Computed values

rev-vdW-DF2 gives Ni(CH3NC(CH3)NCH2) adsorbed on Al-terminated NiAl(100) a Ni-N bond length within the adsorbate of 2.19 Å.